* TaNb4Ni4P4 (I4/m, No. 87): r2SCAN Ta 5d orbital occupancy per atom 4.0, occupied Ta 5d band centre relative to EF -2.91 eV, Nb 4d orbital occupancy per atom 4.4, occupied Nb 4d band centre relative to EF -3.18 eV, Ni 3d orbital occupancy per atom 8.8, occupied Ni 3d band centre relative to EF -2.40 eV
* CaZnP2O7 (P21/c): r2SCAN Zn 3d orbital occupancy per atom 10, occupied Zn 3d band center relative to the valence band maximum -3.83 eV, P 3p orbital occupancy per atom 1.1, occupied P 3p band center relative to the valence band maximum -5.25 eV, O 2p orbital occupancy per atom 5.1, occupied O 2p band center relative to the valence band maximum -2.87 eV
* MoTe2Se2Br (P-1, No. 2): r²SCAN+rVV10 Se 4p orbital occupancy per atom 4.2, occupied Se 4p band center relative to the valence band maximum -3.12 eV, Br 4p orbital occupancy per atom 5.5, occupied Br 4p band center relative to the valence band maximum -2.16 eV
* BiPtSbO6 (P-31c): r2SCAN Bi 6s orbital occupancy per atom 1.8, occupied Bi 6s band center relative to the valence band maximum -8.76 eV, Bi 6p orbital occupancy per atom 1.2, occupied Bi 6p band center relative to the valence band maximum -4.68 eV, Pt 5d orbital occupancy per atom 7.6, occupied Pt 5d band center relative to the valence band maximum -3.80 eV
* Y2Ru3Ga5 (Ibam, No. 72): r2SCAN Ga 4p orbital occupancy per atom 2.1, occupied Ga 4p band centre relative to EF -2.97 eV
* Zr2Co12B7 (P-6, No. 174): r2SCAN Zr 4d orbital occupancy per atom 3.0, occupied Zr 4d band centre relative to EF -3.15 eV, Co 3d orbital occupancy per atom 7.8, occupied Co 3d band centre relative to EF -2.14 eV, B 2p orbital occupancy per atom 2.7, occupied B 2p band centre relative to EF -4.13 eV
* FrAlS2 (C2/c, No. 15): r²SCAN+rVV10 Al 3p orbital occupancy per atom 1.7, S 3p orbital occupancy per atom 4.9, occupied S 3p band center relative to the valence band maximum -1.65 eV
* Hg(CF3SO3)2·2H2O (P-1, No. 2): r²SCAN+rVV10 S 3p orbital occupancy per atom 1.4, occupied S 3p band center relative to the valence band maximum -5.68 eV, O 2p orbital occupancy per atom 4.9, occupied O 2p band center relative to the valence band maximum -3.02 eV, F 2p orbital occupancy per atom 5.1, occupied F 2p band center relative to the valence band maximum -4.94 eV
* C7H20ClO2PSi2 (P-1, No. 2): r²SCAN+rVV10 P 3p orbital occupancy per atom 1.4, occupied P 3p band center relative to the valence band maximum -4.99 eV, O 2p orbital occupancy per atom 5.0, occupied O 2p band center relative to the valence band maximum -2.82 eV, Cl 3p orbital occupancy per atom 5.3, occupied Cl 3p band center relative to the valence band maximum -1.89 eV
* PdRuF6 (P-31c, No. 163): r2SCAN Pd 4d orbital occupancy per atom 8.3, occupied Pd 4d band center relative to the valence band maximum -2.38 eV, Ru 4d orbital occupancy per atom 5.6, occupied Ru 4d band center relative to the valence band maximum -4.07 eV, F 2p orbital occupancy per atom 5.5, occupied F 2p band center relative to the valence band maximum -5.02 eV
* Ag2AuGeSe4 (I-4, No. 82): r²SCAN+rVV10 Ag 4d orbital occupancy per atom 9.8, occupied Ag 4d band centre relative to EF -3.72 eV, Au 5d orbital occupancy per atom 9.6, occupied Au 5d band centre relative to EF -3.58 eV, Ge 4s orbital occupancy per atom 1.3, occupied Ge 4s band centre relative to EF -9.84 eV
* Cs3Ga4Al5 (I-4m2): r2SCAN Cs 5p orbital occupancy per atom 5.9, occupied Cs 5p band center relative to the valence band maximum -9.92 eV, Ga 4s orbital occupancy per atom 1.1, occupied Ga 4s band center relative to the valence band maximum -6.08 eV, Ga 4p orbital occupancy per atom 2.3, occupied Ga 4p band center relative to the valence band maximum -2.61 eV
* LaMgPdAg (R3m, No. 160): r2SCAN La 5d orbital occupancy per atom 2.4, occupied La 5d band centre relative to EF -2.06 eV, La 4f orbital occupancy per atom 0.1, occupied La 4f band centre relative to EF -2.16 eV, Pd 4d orbital occupancy per atom 9.4, occupied Pd 4d band centre relative to EF -3.08 eV
* ScMnCu4Zn2 (P4/mmm, No. 123): r2SCAN Sc 3d orbital occupancy per atom 2.2, occupied Sc 3d band centre relative to EF -2.24 eV, Mn 3d orbital occupancy per atom 5.7, occupied Mn 3d band centre relative to EF -3.14 eV, Cu 3d orbital occupancy per atom 9.7, occupied Cu 3d band centre relative to EF -3.36 eV
* Er3Ga2 (I4/mcm, No. 140): r2SCAN Er 5d orbital occupancy per atom 2.0, occupied Er 5d band centre relative to EF -1.70 eV, Ga 4s orbital occupancy per atom 1.1, occupied Ga 4s band centre relative to EF -6.20 eV, Ga 4p orbital occupancy per atom 2.5, occupied Ga 4p band centre relative to EF -1.60 eV
* La3SbP (Pnma): r²SCAN+rVV10 La 5d orbital occupancy per atom 2.2, occupied La 5d band centre relative to EF -2.05 eV, La 4f orbital occupancy per atom 0.1, occupied La 4f band centre relative to EF -1.89 eV, Sb 5s orbital occupancy per atom 1.5, occupied Sb 5s band centre relative to EF -9.29 eV
* Sc5Mg2Pt2Ag (P4/mbm, No. 127): r2SCAN Sc 3d orbital occupancy per atom 1.9, occupied Sc 3d band centre relative to EF -1.86 eV, Pt 5d orbital occupancy per atom 9.0, occupied Pt 5d band centre relative to EF -4.05 eV, Ag 4d orbital occupancy per atom 9.7, occupied Ag 4d band centre relative to EF -5.52 eV
* KPbIF2 (Cmcm, No. 63): r2SCAN I 5p orbital occupancy per atom 5.5, occupied I 5p band center relative to the valence band maximum -0.77 eV, F 2p orbital occupancy per atom 5.7, occupied F 2p band center relative to the valence band maximum -3.58 eV
* Tl3ZrBr7 (Cm, No. 8): r²SCAN+rVV10 Tl 6s orbital occupancy per atom 1.9, occupied Tl 6s band center relative to the valence band maximum -3.53 eV, Tl 6p orbital occupancy per atom 0.8, Zr 4d orbital occupancy per atom 2.5, Br 4p orbital occupancy per atom 5.3, occupied Br 4p band center relative to the valence band maximum -1.88 eV
* LaMg6Ag2 (P4/mmm, No. 123): r2SCAN La 5d orbital occupancy per atom 2.4, occupied La 5d band centre relative to EF -1.59 eV, La 4f orbital occupancy per atom 0.1, occupied La 4f band centre relative to EF -1.31 eV, Ag 4d orbital occupancy per atom 9.8, occupied Ag 4d band centre relative to EF -5.20 eV
* TlCuSe (P4/nmm, No. 129): r²SCAN+rVV10 Tl 6s orbital occupancy per atom 1.8, occupied Tl 6s band center relative to the valence band maximum -5.75 eV, Tl 6p orbital occupancy per atom 1.1, Cu 3d orbital occupancy per atom 9.8, occupied Cu 3d band center relative to the valence band maximum -2.42 eV, Se 4p orbital occupancy per atom 4.7
* Ag2Au3In (Pmmn, No. 59): r2SCAN In 5p orbital occupancy per atom 2.6, occupied In 5p band centre relative to EF -3.78 eV
* La6N3SeS2 (C2/m, No. 12): r2SCAN La 5d orbital occupancy per atom 1.6, occupied La 5d band centre relative to EF -2.80 eV, La 4f orbital occupancy per atom 0.2, occupied La 4f band centre relative to EF -2.58 eV, N 2p orbital occupancy per atom 4.0, occupied N 2p band centre relative to EF -2.73 eV
* C17H17BrO3 (P-1, No. 2): r²SCAN+rVV10 C 2p orbital occupancy per atom 2.8, occupied C 2p band center relative to the valence band maximum -4.58 eV, H 1s orbital occupancy per atom 0.7, occupied H 1s band center relative to the valence band maximum -5.15 eV, O 2p orbital occupancy per atom 4.5, occupied O 2p band center relative to the valence band maximum -3.67 eV
* Bi6GeSe10 (R-3m, No. 166): r²SCAN+rVV10 Ge 4s orbital occupancy per atom 1.9, occupied Ge 4s band center relative to the valence band maximum -6.76 eV, Ge 4p orbital occupancy per atom 1.9, Bi 6s orbital occupancy per atom 2.0, occupied Bi 6s band center relative to the valence band maximum -10.52 eV, Bi 6p orbital occupancy per atom 2.3
* Mn2Fe3Ge (I41/amd, No. 141): r2SCAN Ge 4p orbital occupancy per atom 3.3, occupied Ge 4p band centre relative to EF -4.57 eV
* ThMgAsN (R-3m, No. 166): r2SCAN As 4p orbital occupancy per atom 4.6, occupied As 4p band center relative to the valence band maximum -1.81 eV, N 2p orbital occupancy per atom 3.9, occupied N 2p band center relative to the valence band maximum -1.97 eV
* C10H12MnO4P (P-1, No. 2): r²SCAN+rVV10 P 3p orbital occupancy per atom 3.2, occupied P 3p band center relative to the valence band maximum -2.90 eV, O 2p orbital occupancy per atom 4.4, occupied O 2p band center relative to the valence band maximum -6.19 eV
* CuH10C10P2O2I (C2, No. 5): r²SCAN+rVV10 Cu 3d orbital occupancy per atom 9.7, occupied Cu 3d band center relative to the valence band maximum -1.99 eV, H 1s orbital occupancy per atom 0.6, occupied H 1s band center relative to the valence band maximum -6.58 eV, C 2p orbital occupancy per atom 2.9, occupied C 2p band center relative to the valence band maximum -5.36 eV
* Ta2CuZn (P4mm, No. 99): r2SCAN Ta 5d orbital occupancy per atom 4.2, occupied Ta 5d band centre relative to EF -2.13 eV, Cu 3d orbital occupancy per atom 9.7, occupied Cu 3d band centre relative to EF -3.42 eV, Zn 3d orbital occupancy per atom 9.9, occupied Zn 3d band centre relative to EF -7.51 eV
* Sc2CoCuSn2 (P3m1, No. 156): r2SCAN Sn 5s orbital occupancy per atom 1.4, occupied Sn 5s band centre relative to EF -7.87 eV, Sn 5p orbital occupancy per atom 3.4, occupied Sn 5p band centre relative to EF -2.68 eV
* Cs6Au2HCl3 (C2/m, No. 12): r²SCAN+rVV10 Cl 3p orbital occupancy per atom 5.8, occupied Cl 3p band center relative to the valence band maximum -2.46 eV